formula; system; method; remark; result
amorphous-phase LaAlO₃; one H2 molecule; rev-vdW-DF2 on r2SCAN+rVV10 geometries; "not checked against measurements; a learned potential made the glass; for the intact gas, which may also react with the glass; in some cells the gas reacts beyond the saddle, or a lower site may be missing, or a lower path may be missing, or a structure isn't fully relaxed"; 5-cell median of the bottleneck energy on the easiest diffusion path through the glass, relative to the most stable site 1.26 eV
borosilicate glass (Si₃₀B₈O₇₂ model, Si:B = 15:4); one CO2 molecule, at one cell's bottleneck, in a ring of 8 Si, 2 B and 10 O atoms, centred 1.78 Å from the nearest atom of the undisturbed glass, closest contact C to O 2.39 Å; rev-vdW-DF2 on r2SCAN+rVV10 geometries; "not checked against measurements; the glass is a bond-switching model; a lower site may be missing"; activation energy for diffusion, from the most stable site to the top of the easiest path through the glass 1.55 eV
a-SiBCN containing 8 at.% H (Si₂₈B₂₄N₅₄C₈H₁₀ cell); one NO molecule, at one cell's bottleneck, in a ring of 5 Si, 2 B and 7 N atoms, centred 1.27 Å from the nearest atom of the undisturbed glass, closest contact N to H 2.08 Å; r2SCAN+rVV10; "not checked against measurements; the glass is a bond-switching model; the search can miss sites where the gas takes an electron or reacts; for the intact gas, which may also react with the glass; a structure isn't fully relaxed; another electronic state may be lower"; activation energy for diffusion, from the most stable site to the top of the easiest path through the glass 1.16 eV
amorphous-phase Al₂SiO₅; one Kr atom, at one cell's bottleneck, in a ring of 3 Al, 3 Si and 6 O atoms, centred 2.19 Å from the nearest atom of the undisturbed glass, closest contact Kr to O 2.56 Å; rev-vdW-DF2 on r2SCAN+rVV10 geometries; "not checked against measurements; a learned potential made the glass; bonds of the glass change; counted from a lower form of the glass"; activation energy for diffusion, from the most stable site to the top of the easiest path through the glass 2.63 eV
amorphous-phase TiSi₂O₆; one CO molecule, at one cell's bottleneck, in a ring of 3 Ti, 4 Si and 7 O atoms, centred 2.13 Å from the nearest atom of the undisturbed glass, closest contact C to O 2.46 Å; r2SCAN on r2SCAN+rVV10 geometries; "not checked against measurements; a learned potential made the glass; counted from a lower form of the glass"; activation energy for diffusion, from the most stable site to the top of the easiest path through the glass 1.55 eV